alpha-NaCoO2, (10-14)-oriented surface / band alignment (HSE06, as a correction to r²SCAN+rVV10) / limiting barrier from InP by HSE06: -0.15 eV / barrier for holes from InP by HSE06 at the most stable face: -0.15 eV / barrier for electrons from InP by HSE06 at the most stable face: 2.84 eV
CuMnGaS3 [Cm], (010) surface / band alignment (HSE06, as a correction to r²SCAN+rVV10) / limiting barrier from InP by HSE06: 0.28 eV / barrier for holes from InP by HSE06 at the most stable face: 0.28 eV / barrier for electrons from InP by HSE06 at the most stable face: 0.39 eV
Sc4O4Se3 [Amm2], (100)-oriented surface / band alignment (HSE06, as a correction to r²SCAN+rVV10) (remark: a learned potential puts a cut that couldn't be used 0.12 J/m² lower; the crystal distorts in a learned potential) / limiting barrier from InP by HSE06: -0.23 eV / barrier for holes from InP by HSE06 at the most stable face: -0.23 eV / barrier for electrons from InP by HSE06 at the most stable face: 0.18 eV
Ba2CdSe3 [Pnma], (001)-oriented surface / band alignment (HSE06, as a correction to r²SCAN+rVV10) (remark: from the mean of two faces 1.1 eV apart) / limiting barrier from InP by HSE06: -0.33 eV / barrier for holes from InP by HSE06 at the most stable face: -0.33 eV / barrier for electrons from InP by HSE06 at the most stable face: 1.49 eV